Calculated properties

- orthorhombic Ag1 Pa1 Pb2 S5 (space group Cmc2_1): r2SCAN+rVV10 formation enthalpy -1.0 eV per atom
- monoclinic Li7 Ni5 O12 (space group C2): r2SCAN+U formation enthalpy -1.6 eV per atom
- cubic Br6 Na1 Rb2 Yb1 (space group Fm-3m): r2SCAN+rVV10 formation enthalpy -1.9 eV per atom
- RbBeCrTe3 (space group Cmcm): r2SCAN+rVV10 formation enthalpy -0.7 eV per atom
- hexagonal Hg2 Yb1 (space group P6/mmm): r2SCAN formation enthalpy -0.5 eV per atom
- orthorhombic As3 Ge3 K2 (space group Pnnm): r2SCAN+rVV10 formation enthalpy -0.4 eV per atom
- BaSrAu (space group C2/m): r2SCAN+rVV10 formation enthalpy -0.5 eV per atom
- monoclinic Cr1 Pd8 Pt2 (space group C2/m): r2SCAN formation enthalpy -0.1 eV per atom
- triclinic ZrC5H5Br3 (space group P-1): r2SCAN+rVV10 formation enthalpy -0.5 eV per atom
- triclinic F6 Os1 Sr1 (space group P-1): r2SCAN formation enthalpy -2.8 eV per atom
- K3LiSi4 (space group Pnma): r2SCAN formation enthalpy -0.2 eV per atom
- orthorhombic Cs1 Rb1 Se1 (space group Pnma): r2SCAN+rVV10 formation enthalpy -1.3 eV per atom
- hexagonal Au1 Bi2 Zr6 (space group P-62m): r2SCAN formation enthalpy -0.5 eV per atom
- Pd2GaBi (space group Pmmn): r2SCAN formation enthalpy -0.4 eV per atom
- orthorhombic I3 Rb1 Yb1 (space group Pnma): r2SCAN+rVV10 formation enthalpy -1.8 eV per atom
- monoclinic Ca1 La4 Ru1 (space group P2_1/m): r2SCAN formation enthalpy -0.1 eV per atom
- C9H12N8 (space group P-1): r2SCAN+rVV10 formation enthalpy -0.1 eV per atom
- tetragonal Cs1 Po2 Tl1 (space group I4/mcm): r2SCAN+rVV10 formation enthalpy -0.6 eV per atom
- tetragonal Ag2 Br4 Mg1 (space group I-42m): r2SCAN+rVV10 formation enthalpy -0.9 eV per atom
- rhombohedral F15 Fe1 Zr3 (space group R-3c): r2SCAN+U formation enthalpy -3.8 eV per atom
- tetragonal Br2 I4 Rb2 Zr1 (space group I4/mmm): r2SCAN+rVV10 formation enthalpy -1.5 eV per atom
- MnNiIr2 (space group I4/mmm): r2SCAN formation enthalpy -0.2 eV per atom
- Ta4GeC2Sb (space group P-6m2): r2SCAN formation enthalpy -0.4 eV per atom
- tetragonal Ba2 F1 O3 Rh1 (space group P4/nmm): r2SCAN formation enthalpy -2.5 eV per atom
- BiCrO4 (space group Cmcm): r2SCAN+U formation enthalpy -1.6 eV per atom
- monoclinic C13H9N3O5 (space group P2_1): r2SCAN+rVV10 formation enthalpy -0.1 eV per atom
- RbGa3Cl8 (space group C2/m): r2SCAN+rVV10 formation enthalpy -1.5 eV per atom
- tetragonal Fe1 Mo3 V4 (space group P4/mmm): r2SCAN formation enthalpy -0.1 eV per atom
- Fr5NpO6 (space group C2/m): r2SCAN+rVV10 formation enthalpy -2.1 eV per atom
- tetragonal Ni1 Pt6 Sc1 (space group P4/mmm): r2SCAN formation enthalpy -0.6 eV per atom
- cubic Ca1 Nb3 O12 Sr4 (space group Im-3m): r2SCAN formation enthalpy -3.1 eV per atom
- orthorhombic H3 K1 S1 (space group Pmc2_1): r2SCAN+rVV10 formation enthalpy -0.5 eV per atom